First-principles data

Within HSE06 with spin-orbit coupling, 2H-MoSe2 (space group P63/mmc) is found to have a calculated band gap of 1.3 eV. Measurements on it find a band gap of 1.1 eV (layer-type).

Within DFT-PBEsol, hexagonal MgV2CN2 (space group P63/mmc) is found to have a formation energy of -0.9 eV per atom.